indium phosphide (InP) (Cmc2_1, no. 36) / GGA-PBEsol / computed E_g: 0.6 eV [lab value: InP (cubic (-43m), F-43m): band gap 1.35 eV]
TaNb3V (Cm, no. 8) / vdW-DF-cx / computed E_g: 0.0 eV
LaYMn2Co2P4 (C222, no. 21) / HSE06 / computed E_g: 0.0 eV
Sn2HfSiO6 (R3, no. 146), biaxially strained by -3% in the (0001) plane, cell otherwise fixed / sX-LDA / computed E_g: 1.8 eV
TaNbRu4Ir2 (I4/mmm, no. 139), lattice parameters set to TaNbRu4Ni2 values / r²SCAN / computed E_g: 0.0 eV
Cu8Ga (I4/mmm, no. 139), lattice parameters set to Pd8Ga values / GGA-PBEsol / computed E_g: 0.0 eV
ScTaTi2P2 (I4mm, no. 107) / HSEsol / computed E_g: 0.0 eV
Cd5S2SeTe2 (R3m) / LDA / computed E_g: 0.0 eV
MoSiGe (P3212) / HSE06 / computed E_g: 0.5 eV
Ti3Si5 (P-62m, no. 189), lattice parameters set to Sc3Si5 values / GGA-PBEsol / computed E_g: 0.0 eV
Cs5AgCl4 (I4/mmm, no. 139), ε_[001] = -0.8%, uniaxial / HSE06 / computed E_g: 1.9 eV
MgP4O8 (P-1, no. 2) / SCAN0 / computed E_g: 2.8 eV
TiPd5 (Cmmm) / GGA-PBEsol / computed E_g: 0.0 eV
VNi2 (Cmcm, no. 63), lattice parameters set to NbNi2 values / r²SCAN / computed E_g: 0.0 eV
Nb3Te2 (I4/mmm), +1% biaxial strain in the (001) plane / HSE06+D3(BJ) / computed E_g: 0.0 eV
CaSnTe2 (C2/m) / HSE06 / computed E_g: 0.5 eV
rubidium hafnium chloride (Rb2HfCl6) (P-3m1, no. 164), lattice parameters set to Rb2TiCl6 values / CAM-B3LYP / computed E_g: 8.5 eV
MgLaNO (P4/mmm, no. 123) / HSE12s / computed E_g: 1.3 eV
Cd4MnSeTe4 (R3m, no. 160) / HSE06 (remark: not the ground state) / computed E_g: 1.1 eV
Mg3AgCu2 (P-3m1) / r²SCAN / computed E_g: 0.0 eV
VNi2Ag (P4/mmm, no. 123), lattice parameters set to VPd2Ag values / HSE06 / computed E_g: 0.0 eV
TaPd5 (Cmmm), +2.4% biaxial strain in the (010) plane, other dimensions held / HSE12s+SOC / computed E_g: 0.0 eV
NaCuS (P4/nmm) / B3PW91 / computed E_g: 2.0 eV
CoPdSi2 (Pmc21), on the lattice of IrPdSi2 / HISS / computed E_g: 0.0 eV